Simulation summary

Formula & System & Functional & Remark & Core-level O 1s binding energy (from the vacuum level of the adsorbate-free surface, calibrated to one measured line) [eV] & Core-level O 1s binding-energy shift (relative to the substrate's own line) [eV] \\
\hline
amine-functionalized monoclinic HfO$_2$(001) bearing 3.8 bridging NH$_2$ and 3.8 bridging OH groups per square nanometer & O atom (in C5H7O2; bonded to C, and to Hf of the surface) of reacted acetylacetone (enol) (split into C5H7O2 (on Hf) and H (on N)), adsorbate coverage of 0.95 per nm² & HSE06 ΔSCF on r2SCAN+rVV10 geometries & its lab check passed, but had no case like this; the surface is metastable, as it has a lower form; other products may be lower & 536.51 & 1.82 \\
α-cristobalite SiO$_2$(101) surface with 4.9 single silanol groups per nm² & surface O atom (bonded to H and Si, and to Al of the adsorbate; donating an H bond to O; 0.1 Å below the adsorbate-free surface's top heavy atom) beside intact adsorbed AlMeCl2, adsorbate coverage of 0.61 per nm² & HSE06 ΔSCF on r2SCAN+rVV10 geometries & its lab check passed, but had no case like this & 539.85 & 1.90 \\
hydroxylated α-Al2O3(0001), with 15.3 bridging OH per nm² & surface O atom (bonded to H and 2 Al, and to Hf of the adsorbate; donating an H bond to O; level with the adsorbate-free surface's top heavy atom; one of 2 alike) beside the adsorbed product of the step O-H* + Hf(MeCp)2Me(OMe) → O-Hf(MeCp)2(OMe)* + CH4, coverage 0.73 per nm² & PBEsol ΔSCF on r2SCAN+rVV10 geometries & its lab check passed, but had no case like this; the product may have lower forms & 535.77 & 1.43 \\